Simulation summary

When a bilayer of GaSe-type Ga2SSe (S-Ga-Ga-Se from the bottom) on GaS with its upper layer shifted 7/12 of the cell's long diagonal from AbbA AccA stacking (sites lettered from the bottom, anions in capitals, strained to a common lattice, AbbA BaaB is at 1/3) is calculated with r2SCAN+rVV10 (remark: not checked against measurements), the ΔE w.r.t. AbbA BaaB stacking is 10.13 meV per unit cell, the interlayer spacing d (between the facing atomic planes) is 3.241 Å and the ΔV (top vacuum − bottom vacuum) is 214.5 mV.

When a bilayer of GaSe-type In2SeTe (Te-In-In-Se from the bottom) on GaSe-type In2SeTe (Se-In-In-Te from the bottom) in AbbA CbbC stacking (sites lettered from the bottom, anions in capitals) is calculated with DFT (LDA) (remark: not checked against measurements), the ΔE w.r.t. AbbA BaaB stacking is 8.92 meV per unit cell, the interlayer spacing d (between the facing atomic planes) is 3.113 Å, the interlayer shear mode (SM) frequency for rigid layers is 13.9 cm-1 and the layer-breathing phonon frequency with the layers treated as rigid is 21.2 cm-1.

When a bilayer of GaSe-type In2SSe (S-In-In-Se from the bottom) in AbbA CbbC stacking (stacking sequence read from the bottom up, capital letters denote anions) is calculated with r2SCAN+rVV10 (remark: not checked against measurements), the ΔE w.r.t. AbbA BaaB stacking is 2.44 meV per unit cell, the ΔV (top vacuum − bottom vacuum) is 322.8 mV and the electron transfer from the bottom layer to the top layer is 0.71 ×10¹² cm⁻².